HfMoPt4 (Pmmm) was studied in DFT (r2SCAN), where its density ρ equals 18.34 g cm⁻³, its ⟨d_NN⟩ equals 2.771 Å, its length of lattice vector a equals 2.886 Å, its unit-cell parameter b equals 3.870 Å, its c equals 8.551 Å and its mean distance between the hafnium site and the 12 closest atoms equals 2.842 Å.
Within DFT (r2SCAN), Co4AlSi3 (Im-3m) is found to have a density ρ of 6.787 g cm⁻³, a ⟨d_NN⟩ of 2.398 Å, a length of lattice vector a of 5.537 Å, an avg. distance from Si to its 8 NNs of 2.398 Å and an avg. distance from Al to its 8 NNs of 2.398 Å.